Calculated properties

hydrogen-terminated silicon (111) surface (one H per topmost atom) after replacing 7.8 hydrogen atoms per square nanometer with chlorine, recoil ejection of SiCl from the surface, recoil group: whole SiCl, direction: outward normal, Si-Si bonds to surface: 3, depth of group's Si below highest atom: 2.06 Å, cell: 1.15 nm², temperature: 0 K
functional: r²SCAN molecular dynamics
remark: not checked against measurements
estimated outward kinetic energy of the ejected SiCl after a recoil of 8.435 eV: 0.13 eV
estimated outward kinetic energy of the ejected SiCl after a recoil of 8.899 eV: 0.61 eV